DFT results

clean (0001) face of Al₂O₃ in the alpha phase, surface Al atom (bonded to 3 O, and to O of the adsorbate; 0.4 Å above the adsorbate-free surface's top heavy atom) beside reacted CF3COOH (split into C2F3O2 (on Al) and H (on O)), coverage 0.73 × 10¹⁴ cm⁻² / HSE06 ΔSCF on r2SCAN+rVV10 geometries (remark: its lab check passed, but had no case like this; its calibration, in a metal, may not carry over; other products may be lower) / Al 2p3/2 core ionization energy (relative to the vacuum level of the surface with no adsorbate, calibrated using one experimental peak) 78.44 eV